Calculated properties

According to PBE, monoclinic HfNbO₄ (Pc) has an enthalpy of formation of -3.00 eV per atom.
According to PBEsol, monoclinic GeSi₃ (Cm) (-2% biaxial strain in the (001) plane) has a strain energy Es of 11.24 meV per atom and an average in-plane stress (tensile positive) of -4.413 GPa.